Calculated properties

LAK on r2SCAN geometries gives a Ga atom (bonded to 4 O; 3.80 Å from the defect) at an O vacancy (charge 0; the missing O was bonded to 3 In and 1 Ga; nearest metals In at 1.5 Å, In at 2.1 Å, Ga at 2.5 Å, In at 2.8 Å and Ga at 3.5 Å) in amorphous-phase InGaZnO4 (remark: such values missed their lab check; a learned potential made the glass) a nuclear quadrupole coupling constant C_Q of ⁷¹Ga of 10.4 MHz.